Calculated properties

Crystal  Theory  Remark  Energy of the substitutional H above the most stable state of H there [eV]  Energy of the interstitial H above the most stable state of H there [eV]
volume diffusion of H in fcc Al  PBEsol  the same calculation in r2SCAN missed its lab check  0.42  0.00
diffusion of hydrogen along the Σ3 (111)[1-10] symmetrical tilt grain boundary in face-centered cubic rhodium  RPBE  the same calculation in r2SCAN missed its lab check  1.17  0.00
H diffusion along the Σ5 (310)[001] symmetric tilt grain boundary in fcc Ag  r2SCAN  this method missed its lab check  0.46  0.00